DFT results

When amorphous SiO2/largely crystalline HfO2 with an oxide layer of 75% Te and 25% Zr is calculated with r2SCAN with HSE06's opening (remark: a learned potential made the glass), the computed slab gap is 4.146 eV. When an a-SiO2/largely crystalline HfO2 stack with a dipole layer of 75% Yb/25% Sr oxide is calculated with r2SCAN with HSE06's opening (remark: a learned potential made the glass; 4f levels left out), the computed slab gap is 4.885 eV.